DFT results

mBEEF predicts that the (111) fluorite-type F2Ra surface (11.0-Å-thick slab) has an ionization potential of 7.54 eV.

r2SCAN+SOC gives a neutral aluminum vacancy in trigonal Al3Cu2NiY3 [P31m, no. 157] (27-site supercell) an average DOS within approximately ±0.4 eV of the Fermi level of 0.678 states/eV per atom.